{"formula": "MoRu₃Si₄", "sg": "R3", "xc": "r²SCAN+SOC", "atomic volume [Å3/atom]": 13}
{"formula": "SrMg2InSn", "sg": "I4mm", "case": "+5.4% shear strain between [110] and [001]", "xc": "HSE", "lowest optical phonon frequency at Γ (imaginary shown as negative) [cm⁻¹]": 72.21}
{"formula": "BaCo₂O₆", "sg": "P3̄1m", "xc": "PET-OMat-S (machine-learned potential)", "atomic volume [Å3/atom]": 14}
{"formula": "TaVB₄", "sg": "P6/mmm", "case": "m/n superlattice, m = 2, n = 2", "xc": "GGA-PBEsol", "density of states N(E) averaged over approximately EF ± 0.4 eV [states/eV per atom]": 0.369}